DFT results

Crystal & Symmetry & Functional & net magnetic moment μ [μB per atom] \\
\hline
KH2Br3 & C2/c & r2SCAN+rVV10 & 0.0 \\